formula  symmetry  system  method  remark  isotropic part of the ²⁵Mg hyperfine tensor [MHz]  axial component b of the ²⁵Mg hyperfine tensor (A_∥ = A_iso + 2b) [MHz]
wurtzite GaN  P63mc  As on N's site next to Mg on Ga's site, charge 0, spin 1/2, about C3v symmetry, nucleus: Mg with 4 N at 1.99 to 2.46 Å and 1 As at 2.52 Å, part of the defect, 2.52 Å from the atom with the most spin  PBEsol on HSE06 geometries  the isotropic part lacks core polarization  2.30  -1.27
cubic diamond (carbon)  -  complex of substitutional germanium and substitutional magnesium, charge +1, spin 1/2, about Cs symmetry, nucleus: Mg with 9 C at 1.83 to 2.12 Å and 1 Ge at 2.25 Å, part of the defect, 1.86 Å from the atom with the most spin  hybrid DFT (HSE06)  the isotropic part lacks core polarization  0.56  -2.74
4H-silicon carbide  -  complex of magnesium at the silicon position and magnesium at the silicon position, 4H polytype, charge -1, spin 3/2, on the hexagonal site of Si and the quasi-cubic site of Si, about C1 symmetry, nucleus: Mg with 4 C at 2.05 to 2.15 Å, part of the defect, 2.09 Å from the atom with the most spin  r2SCAN on HSE06 geometries  the isotropic part lacks core polarization  2.21  -0.89
MgO  Fm-3m  Na on Mg's site next to Na on Mg's site, charge 0, spin 1, about D2h symmetry, nucleus: Mg with 6 O at 2.07 to 2.20 Å, 4.5 Å from the atom with the most spin, mean of 4 alike  PBEsol on HSE06 geometries  HSE06, which gave the structure, may spread the hole too far; not a gapped ground state in this method; the isotropic part lacks core polarization  0.39  -0.07
α-quartz silica  -  complex of magnesium at the silicon position and magnesium at the silicon position, charge -1, spin 1/2, about C1 symmetry, nucleus: Mg with 4 O at 1.83 to 2.25 Å, part of the defect, 2.25 Å from the atom with the most spin  PBEsol on HSE06 geometries  the isotropic part lacks core polarization  1.74  -0.25
β-silicon nitride  -  complex of magnesium at the silicon position and phosphorus at the silicon position, charge +1, spin 1, about C1 symmetry, nucleus: Mg with 4 N at 1.91 to 1.98 Å, part of the defect, 1.98 Å from the atom with the most spin  PBEsol on HSE06 geometries  the isotropic part lacks core polarization  2.09  0.06
rutile titanium dioxide  P42/mnm, #136  complex of magnesium at the titanium position and an oxygen vacancy, charge -1, spin 1/2, about C1 symmetry, nucleus: Mg with 5 O at 1.95 to 2.04 Å, part of the defect, 3.38 Å from the atom with the most spin  r2SCAN on HSE06 geometries  the isotropic part lacks core polarization  0.00  -0.07
zinc-blende GaP  F-43m  Mg on Ga's site next to interstitial H, charge -1, spin 1/2, about Cs symmetry, nucleus: Mg with 1 H at 2.13 Å and 4 P at 2.44 to 2.49 Å, part of the defect, 3.92 Å from the atom with the most spin  hybrid DFT (HSE06)  this charge is never the stable one; the isotropic part lacks core polarization  -6.93  -0.51
wurtzite aluminum nitride  P63mc, #186  complex of magnesium at the aluminum position and magnesium at the aluminum position, charge 0, spin 1, about Cs symmetry, nucleus: Mg with 4 N at 1.97 to 2.29 Å, part of the defect, 2.02 Å from the atom with the most spin  r2SCAN on HSE06 geometries  the isotropic part lacks core polarization  5.49  -0.79
monoclinic gallium oxide  -  complex of iron at the gallium position and magnesium at the gallium position, charge -1, spin 5/2, on the Ga site with 6 O at a mean 2.00 Å and the Ga site with 6 O at a mean 2.00 Å, about C1 symmetry, nucleus: Mg with 6 O at 2.00 to 2.14 Å, part of the defect, 3.01 Å from the atom with the most spin  DD-PBE0 on HSE06 geometries  the isotropic part lacks core polarization  -0.24  -0.17